r²SCAN predicts that Hg2Cd2SeTe3 (No. 25) has a formation energy of -0.4 eV/atom.
LDA gives InCaAsO (No. 186) (remark: doubtful: it includes the strain energy of another functional's geometry) a formation energy of -1.6 eV/atom.
HSE06 predicts that PdCuAs (No. 216) has a density of states within about 0.2 eV of the Fermi level of 0.402 states/eV per atom and a mean Fermi velocity of 9.877 10⁵ m/s.
PET-OMat-S (machine-learned potential) predicts that SnPb2STe2 (No. 156) (+0.8% biaxial strain in the (0001) plane) has an energy relative to the unstrained cell of 0.637 meV/atom and a mean in-plane stress, positive in tension of 0.397 GPa.
HSE06 gives Cd2Si2PSbAs2 (C2) (-1% uniaxial strain along [010]) a volume of 25 Å³/atom.
r²SCAN predicts that magnesium orthovanadate (No. 64) (+3.6% uniaxial strain along [001], other dimensions held) has a mean distance to the nearest neighbour of 1.801 Å, a shortest distance from Mg to its first shell of neighbours of 2.031 Å and a longest distance from Mg to its first shell of neighbours of 2.164 Å.
PET-OMat-S (machine-learned potential) predicts that MgZn2Al3 (Cmmm) has a volume of 17 Å³/atom.
HSE06 gives Hf3CdN4 (No. 221) a calculated band gap of 0.0 eV.
PET-MAD-S 1.6+D3(BJ) (machine-learned potential) predicts that MoLi3O3F3 (No. 146) (+2% biaxial strain in the (0001) plane) has a volume of 10 Å³/atom.
GAM predicts that Sn6VTa5 (No. 12) has a calculated band gap of 0.0 eV.
DD-r2SCANH gives MgRb2SiS4 (No. 121) a calculated smallest direct gap of 5.962 eV.
HSE06 predicts that ZnCuScMg (No. 216) has an elastic constant C44 of 64.81 GPa, a Poisson's ratio (Hill average) of 0.249, a longitudinal speed of sound in a polycrystal of 5.255 km/s, a transverse speed of sound in a polycrystal of 3.039 km/s and an elastic Debye temperature of 389.5 K.
HSE06 predicts that NiCo3Rh2 (No. 12) (+1% uniaxial strain along [001]) has a calculated band gap of 0.0 eV.
GGA-PBEsol predicts that Zr2YN3 (No. 164) has a bulk modulus of 235 GPa.
HSE06 predicts that GaCo3Sc2 (No. 166) has a volume of 14 Å³/atom.
rev-vdW-DF2 predicts that Au3Na2KP2 (No. 166) (+3% shear strain between [1-100] and [0001]) has a calculated smallest direct gap of 0.529 eV.